DFT results

Calculations on Mo2Cl9 (P1) with r²SCAN linear response yield a θCW (linear response) of 221 K. With PBE+U linear response, we obtain for Ca2CuO3 (Pmmm, No. 47) (transition: Néel) a θCW (linear response) of -296 K, a spin-wave bandwidth (linear response) of 464 meV and a spin-wave velocity vsw from linear-response theory of 204.6 km/s. With r²SCAN linear response, we obtain for PbNiPdF6 (P2_1, No. 4) (transition: Néel) a θCW (linear response) of -491 K, a spin-wave bandwidth (linear response) of 178 meV and a spin-wave velocity vsw from linear-response theory of 52.5 km/s. Calculations on LiRuO2F2 (I4_1md, No. 109) (transition: Néel) with r²SCAN linear response yield a θCW (linear response) of -931 K, a spin-wave bandwidth (linear response) of 315 meV and a spin-wave velocity vsw from linear-response theory of 103.1 km/s.